With HSE06-D3(BJ)//r2SCAN+rVV10, we obtain for the reaction O-H* + AsH3 → O-AsH2* + H2 (with that O pulled off the surface in the product's settled form, so that the unit has no bond to the surface) on amorphous Al2O3 with 7.2 OH per nm² (1.11 nm² cell) (remark: not checked against measurements; a product has no bond to the surface, and might desorb; includes a surface proton's move; one patch of a glass that a learned potential made; the slab has a lower form) a ΔE_rxn (separated reactants → adsorbed products) of 0.44 eV, a reaction energy between isolated reactants and isolated products of 0.59 eV, a ΔE_rxn (separated reactants → separated products, surface annealed) of 0.27 eV and a byproduct desorption energy, E_des of 0.15 eV.
With transition-state theory on r2SCAN+rVV10, we obtain for the reaction O-H* + Ru(EtCp)2 → O-Ru(EtCp)* + EtCpH (Ru(EtCp)2 = bis(ethylcyclopentadienyl)ruthenium) on Si-OH/Ge-H-terminated Si0.5Ge0.5(100), every dimer having OH on its Si and H on its Ge, on alternate sides of the row (cell footprint 1.22 nm², gas pressure set to 10 Pa) (remark: this method missed its lab check on sticking probabilities; an upper limit; one random arrangement of the alloy) a log10 of the net rate per site in s⁻¹ at 150 °C, for this reaction in the absence of competing ones of -14.9, a log10 of the net rate per site in s⁻¹ at 250 °C, for this reaction in the absence of competing ones of -12.4, a log10 of the net rate per site in s⁻¹ at 350 °C, for this reaction in the absence of competing ones of -10.7 and a log10 of the net rate per site in s⁻¹ at 450 °C, for this reaction in the absence of competing ones of -9.5.